{"formula": "Zr2ON2", "sg": "C2/m, monoclinic", "xc": "diffusion Monte Carlo on cohesion (with LDA's fixed nodes, against r2SCAN)", "cohesive energy correction ΔE_coh from diffusion quantum Monte Carlo [eV per atom]": 0.16}
{"formula": "CsCaPO4", "sg": "P21/m", "xc": "diffusion Monte Carlo on cohesion (with LDA's fixed nodes, against r2SCAN)", "cohesive energy correction ΔE_coh from diffusion quantum Monte Carlo [eV per atom]": -0.06}
{"formula": "rock-salt ZnO", "sg": "Fm-3m", "xc": "diffusion Monte Carlo on cohesion (with LDA's fixed nodes, against r2SCAN)", "cohesive energy correction ΔE_coh from diffusion quantum Monte Carlo [eV per atom]": 0.00}
{"formula": "Ba2O5S", "sg": "C2/m, monoclinic", "xc": "diffusion Monte Carlo on cohesion (with LDA's fixed nodes, against r2SCAN)", "cohesive energy correction ΔE_coh from diffusion quantum Monte Carlo [eV per atom]": -0.13}
{"formula": "Cs3HSe2O8", "sg": "C2/m", "xc": "diffusion Monte Carlo on cohesion (with LDA's fixed nodes, against r2SCAN)", "cohesive energy correction ΔE_coh from diffusion quantum Monte Carlo [eV per atom]": -0.02}
{"formula": "Cs2BaSe2O6", "sg": "R-3m, rhombohedral", "xc": "diffusion Monte Carlo on cohesion (with LDA's fixed nodes, against r2SCAN)", "cohesive energy correction ΔE_coh from diffusion quantum Monte Carlo [eV per atom]": -0.08}
{"formula": "Y2Se3", "sg": "Fddd, orthorhombic", "xc": "diffusion Monte Carlo on cohesion (with LDA's fixed nodes, against r2SCAN+rVV10)", "cohesive energy correction ΔE_coh from diffusion quantum Monte Carlo [eV per atom]": 0.02}
{"formula": "C4N4S3", "sg": "Pbcn, orthorhombic", "xc": "diffusion Monte Carlo on cohesion (with LDA's fixed nodes, against r2SCAN+rVV10)", "cohesive energy correction ΔE_coh from diffusion quantum Monte Carlo [eV per atom]": -0.15}
{"formula": "BaAl4S7", "sg": "Pmn21", "xc": "diffusion Monte Carlo on cohesion (with LDA's fixed nodes, against r2SCAN)", "cohesive energy correction ΔE_coh from diffusion quantum Monte Carlo [eV per atom]": 0.05}
{"formula": "BaOCNI", "sg": "Pnma, orthorhombic", "xc": "diffusion Monte Carlo on cohesion (with LDA's fixed nodes, against r2SCAN)", "cohesive energy correction ΔE_coh from diffusion quantum Monte Carlo [eV per atom]": 0.02}
{"formula": "BeCa2Si2O7", "sg": "P-421m, tetragonal", "xc": "diffusion Monte Carlo on cohesion (with LDA's fixed nodes, against r2SCAN)", "cohesive energy correction ΔE_coh from diffusion quantum Monte Carlo [eV per atom]": -0.03}
{"formula": "SrAs2S4", "sg": "P1", "xc": "diffusion Monte Carlo on cohesion (with LDA's fixed nodes, against r2SCAN)", "cohesive energy correction ΔE_coh from diffusion quantum Monte Carlo [eV per atom]": -0.05}
{"formula": "ZrNa2Br6", "sg": "R-3, rhombohedral", "xc": "diffusion Monte Carlo on cohesion (with LDA's fixed nodes, against r2SCAN+rVV10)", "cohesive energy correction ΔE_coh from diffusion quantum Monte Carlo [eV per atom]": -0.01}
{"formula": "natroxalate (Na2C2O4)", "xc": "diffusion Monte Carlo on cohesion (with LDA's fixed nodes, against r2SCAN+rVV10)", "cohesive energy correction ΔE_coh from diffusion quantum Monte Carlo [eV per atom]": -0.15}
{"formula": "Mg3Te2Se", "sg": "Cc, monoclinic", "xc": "diffusion Monte Carlo on cohesion (with LDA's fixed nodes, against r2SCAN)", "cohesive energy correction ΔE_coh from diffusion quantum Monte Carlo [eV per atom]": 0.03}
{"formula": "CaLi2SiS4", "sg": "I-42m, tetragonal", "xc": "diffusion Monte Carlo on cohesion (with LDA's fixed nodes, against r2SCAN)", "cohesive energy correction ΔE_coh from diffusion quantum Monte Carlo [eV per atom]": -0.02}
{"formula": "forsterite (Mg2SiO4)", "sg": "Pnma, orthorhombic", "xc": "diffusion Monte Carlo on cohesion (with LDA's fixed nodes, against r2SCAN)", "cohesive energy correction ΔE_coh from diffusion quantum Monte Carlo [eV per atom]": -0.05}
{"formula": "alpha-quartz SiO2", "sg": "P3121, trigonal", "xc": "diffusion Monte Carlo on cohesion (with LDA's fixed nodes, against r2SCAN)", "cohesive energy correction ΔE_coh from diffusion quantum Monte Carlo [eV per atom]": 0.06}
{"formula": "Ba4N2HBr", "sg": "R-3m, rhombohedral", "xc": "diffusion Monte Carlo on cohesion (with LDA's fixed nodes, against r2SCAN)", "cohesive energy correction ΔE_coh from diffusion quantum Monte Carlo [eV per atom]": -0.02}
{"formula": "Sr2OTe", "sg": "P4/nmm", "xc": "diffusion Monte Carlo on cohesion (with LDA's fixed nodes, against r2SCAN)", "cohesive energy correction ΔE_coh from diffusion quantum Monte Carlo [eV per atom]": -0.04}
{"formula": "Ca2AsI", "sg": "R-3m, rhombohedral", "xc": "diffusion Monte Carlo on cohesion (with LDA's fixed nodes, against r2SCAN)", "cohesive energy correction ΔE_coh from diffusion quantum Monte Carlo [eV per atom]": -0.10}
{"formula": "Sc2Se3", "sg": "Fddd, orthorhombic", "xc": "diffusion Monte Carlo on cohesion (with LDA's fixed nodes, against r2SCAN)", "cohesive energy correction ΔE_coh from diffusion quantum Monte Carlo [eV per atom]": -0.07}
{"formula": "BaLiP", "sg": "P63/mmc, hexagonal", "xc": "diffusion Monte Carlo on cohesion (with LDA's fixed nodes, against r2SCAN)", "cohesive energy correction ΔE_coh from diffusion quantum Monte Carlo [eV per atom]": -0.02}
{"formula": "AlCsO2", "sg": "Fd-3m, cubic", "xc": "diffusion Monte Carlo on cohesion (with LDA's fixed nodes, against r2SCAN)", "cohesive energy correction ΔE_coh from diffusion quantum Monte Carlo [eV per atom]": 0.02}